1. NaCu₅S₃ (space group C2/c): r2SCAN net magnetic moment 0.0 μB per atom